monoclinic lead(II) tellurate [P2_1/c] by HSE => theoretical least direct gap 3.20 eV